Simulation summary

Compound; Symmetry; System; Functional; Remark; Result
Hg2CdTe3; Cc; Al at an interstitial site; r²SCAN+rVV10; with the framework broken; binding energy of a single interstitial Al atom -1.11 eV
Zr4RhCd; P4/mmm; -; r2SCAN meta-GGA; -; net magnetic moment μ 0.0 μB per atom
RbLi2AsSe4; I-42m; -; r2SCAN meta-GGA; -; high-frequency dielectric constant ε_∞ (r2SCAN) 4.84
TmPt3Ga2; P6_3/mmc; (10-14) slab; r2SCAN meta-GGA; -; surface formation energy 1.4 J/m2
Ca5Sb2Te2; Cmce; -; HSE06 hybrid DFT; -; "calculated smallest direct gap 1.25 eV; calculated E_g^SOC 1.06 eV"
Mo5GeB2; I4/mcm; -; r2SCAN meta-GGA; -; "modulus of rigidity (G) 135 GPa; elastic modulus 347 GPa"
Ni2AuAl; P4/mmm; -; r2SCAN meta-GGA; -; K_0 181 GPa
SrCu2Ga3; Cmcm; -; r²SCAN+rVV10; -; "modulus of rigidity (G) 52 GPa; elastic modulus 128 GPa"
Ag2SnTeS2; Imm2; -; r²SCAN+rVV10; -; "ρ_calc 5.44 g cm⁻³; E_hull (compound itself excluded from the hull) 67 meV/atom; energy of cohesion 3.31 eV atom⁻¹"
HfZrC2; P4/mmm; (110) slab; r2SCAN meta-GGA; -; adsorption energy of the undissociated H2 molecule with the r²SCAN meta-GGA -0.13 eV
Zn15NiW8O32; P1; -; r²SCAN+U; -; "largest atomic magnetic moment 1.57 Bohr magnetons; magnetization 0.00 T; lowest energy among non-FM spin configurations, referenced to FM -2 meV per magnetic atom"
Nd2Hf2O7; Fd-3m; -; HSE06 hybrid DFT; 4f moments left out; net magnetic moment μ 0.0 μB per atom